Calculated properties

Within GGA-PBEsol, a neutral In vacancy in Ba3In3Ga2 (P63/mmc) (32-atom cell) is found to have a density of states within about 0.4 eV of the Fermi level of 0.574 states/eV per atom.
Within PET-OMat-S (machine-learned potential), gold substituting for nickel in intermetallic Pd₃NiGa₄ (R3) (1 in 4) is found to have a substitution energy of 0.2 eV.
Within GGA-PBEsol, a neutral vacant tin site in MgGa₂SnO₆ (magnesium gallium tin oxide) (P-3m1) (40-atom cell) (remark: doubtful: the moment doesn't fit the electron count, so bands are partly filled on this k-mesh) is found to have a computed widest gap near the Fermi level of 1.348 eV and a computed gap between filled and empty levels of 0.000 eV.
Lanthanum substituting for barium (site 2 of 2) in BaSb (barium antimonide) (P-62m) (1 in 18) was studied in HSE (remark: doubtful: it includes the strain energy of another functional's geometry), where its substitution energy equals 0.1 eV.
intermetallic PtNi₂Cu₃ (P3m1) was studied in GGA-PBEsol, where its elastic constant C13 equals 124.4 GPa, its elastic constant C33 equals 339.8 GPa, its elastic constant C44 equals 67.22 GPa, its largest spin moment on one atom equals 0.415 μB, its Poisson's ratio (Hill average) equals 0.318 and its longitudinal speed of sound in a polycrystal equals 5.212 km/s.
Mg4Cd4S4Te3Se (I4/mmm) was studied in r²SCAN, where its density of states within about 0.4 eV of the Fermi level equals 0.107 states/eV per atom.
A (001)-oriented surface of NbPtGe (niobium platinum germanide) (Pnma) (3.7 Å film) was studied in HSE (remark: doubtful: it includes the strain energy of another functional's geometry), where its surface energy equals 1.8 J/m2.
A neutral vacant oxygen site in ZnBi₂O₆ (zinc bismuth oxide) (P-31m) (27-atom cell, from the pure elements) was studied in MACE-MPA-0 (machine-learned potential), where its formation energy equals 0.0 eV.
intermetallic Ru₃PtCu₂Al₂ (Fmmm) was studied in r²SCAN, where its volume equals 13 Å³/atom.
A neutral Te vacancy in Na6OTe2 (P-3m1) (27-atom cell) was studied in TASK, where its computed widest gap near the Fermi level equals 1.897 eV and its computed gap between filled and empty levels equals 1.350 eV.
CsK₂AsO₄(100) surface (I-42m) (15.9 Å film) was studied in r²SCAN, where its surface energy equals 0.4 J/m2.
YScCS(11-20) surface (R3m) (7.1 Å film) was studied in WC, where its ionization energy equals 3.2 eV.
Within rVV10, neutral antisite sulfur on the molybdenum sublattice (site 2 of 3) in Mo₂STe₃ (P-6m2) (36-atom cell, from the pure elements) is found to have a formation energy of 3.3 eV.
Phosphorus substituting for tellurium (site 2 of 2) in Sn₂AsTe (P-3m1) (1 in 9) was studied in GGA-PBEsol, where its substitution energy equals 0.6 eV.
Within TM, carbon substituting for phosphorus in HfFeP (hafnium iron phosphide) (Pnma) (1 in 8) is found to have a density of states within about 0.4 eV of the Fermi level of 0.668 states/eV per atom.
A (110)-oriented surface of Rb₂NaRhF₆ (rubidium sodium rhodium fluoride) (Fm-3m) (6.0 Å film) was studied in PET-MAD-S 1.6+D3(BJ) (machine-learned potential), where its surface energy equals 0.7 J/m2.
A (11-20)-oriented surface of HfTaB₄ (hafnium tantalum boride) (P6/mmm) (9.3 Å film) was studied in HSE12s+SOC, where its computed band gap equals 0.0 eV.
RuGeSi (P4/nmm) was studied in GGA-PBEsol, where its volume equals 15 Å³/atom.
Within GGA-PBEsol, V substituting for Ti in half-Heusler TiPtGe (F-43m) (1 in 8) is found to have a net spin moment of the cell of 0.982 μB and a largest spin moment on one atom of 1.061 μB.
Within r2SCAN+D3(BJ)-ATM, PdPtPTe3 (C2/m) is found to have a formation energy of -0.3 eV/atom.
Within r²SCAN, intermetallic Sc₄RuAg₃(110) surface (P4/mmm) (9.2 Å film) is found to have a computed band gap of 0.0 eV.
Cd substituting for Ag in Ba2AgZn4Al3 (P-4m2) (1 in 4) was studied in r2SCAN+rVV10, where its density of states within about 0.4 eV of the Fermi level equals 0.495 states/eV per atom.
Copper substituting for niobium in A15 Nb₃In (1 in 24) was studied in GGA-PBEsol, where its density of states within about 0.4 eV of the Fermi level equals 1.095 states/eV per atom.
Bromine substituting for oxygen (4-fold site) in hexagonal lanthana (P-3m1) (1 in 27) was studied in LDA (remark: doubtful: it includes the strain energy of another functional's geometry), where its substitution energy equals 6.4 eV.
The (010) surface of Ca3Mg2In2 (Immm) (10.0 Å film) was studied in GGA-PBEsol, where its density of states within about 0.2 eV of the Fermi level equals 0.841 states/eV per atom.
A (110) film of NaBa2RuO6 (about 12 Å thick) was studied in r²SCAN, where its net magnetic moment equals 0.1 μB/atom.
Within HSE, BeCd₃SeTe₃ (Cm) is found to have a formation energy of -0.6 eV/atom.
Neutral interstitial indium in YIn₃Te₄ (yttrium indium telluride) (R-3m) (32-atom cell, from the pure elements) was studied in r2SCAN+SOC (remark: doubtful: it includes the strain energy of another functional's geometry), where its formation energy equals 0.9 eV.
A (010)-oriented surface of Sr₂LuNbO₆ (strontium lutetium niobium oxide) (P2₁/c) (8.7 Å film) was studied in HISS, where its electron affinity equals 1.9 eV.
Hf₃SnO₈ (hafnium tin oxide) (P2) was studied in OFR2 (remark: doubtful), where its hole mass (harmonic mean over directions) equals 2.273 m_e.
Within HSEsol, neutral interstitial phosphorus in In₄Al₂NP₅ (Pm) (24-atom cell) is found to have a computed widest gap near the Fermi level of 0.592 eV, a computed gap between filled and empty levels of 0.592 eV, a net spin moment of the cell of 1 μB and a largest spin moment on one atom of 0.153 μB.
Within GGA-PBEsol, Y3Te2S2 (C2/m) is found to have a bulk modulus of 56 GPa.